Calculated properties

GaN, Ga-vacancy-assisted migration of Ga-site Ca, path: the lowest for long-range travel within one plane, charge -4 | r2SCAN meta-GGA (remark: the pair may not be bound; a rival form or path lies close; not checked against measurements) | lowest eigenvalue of the saddle-point elastic dipole tensor relative to the orientation-averaged ground state (positive for lattice expansion) -11.5 eV | middle eigenvalue of ΔP = P_saddle − ⟨P_ground state⟩, with ⟨ ⟩ the average over orientations (positive for lattice expansion) -4.3 eV | ΔP_max, largest principal elastic dipole of the transition state after subtracting the orientation-averaged ground-state dipole (positive for dilatation of the crystal) 6.0 eV
Y/F co-substituted anatase TiO₂ with 1 Y on the Ti sublattice and 1 F on the O sublattice per 16 f.u., stress-free Pm cell, most stable ordering found, in the frame of the ideal anatase cell with a ≤ b | DFT (PBEsol) (remark: not checked against measurements; includes local shifts around the defects) | mean Ti polar displacement along the a axis 0.000 Å | mean Ti polar displacement ⟨ub⟩ 0.008 Å | mean polar displacement Δ_Ti along c 0.021 Å